DFT results

the aqueous cleavage of the Si-Br bond of Si(SiH3)3-Br (a cluster model of silicon after a halogen's etch) by F⁻, 1 further explicit water, etchant at 1 mol/L, associative path | r²SCAN-D4/SMD//B3LYP-D4 (remark: this method missed its lab check; with so few waters the separated reactants lie too high, so the etchant seems too reactive) | free energy of the pre-reaction complex with respect to the isolated reactants at 25 °C 21.7 kJ mol⁻¹ | relative Gibbs energy of the intermediate adduct (25 °C, separated reactants taken as zero) -71.7 kJ mol⁻¹ | Gibbs free energy change from the separated reactants to the product complex at 25 °C -76.9 kJ mol⁻¹